Sc4Ta3C7 (space group No. 10) (nonmagnetic calculation) was studied in DFT-r2SCAN, where its E_f equals -0.78 eV per atom. Sc4Zr9S24(021) (space group No. 12) was studied in r²SCAN+rVV10, where its surface formation energy equals 0.59 J/m².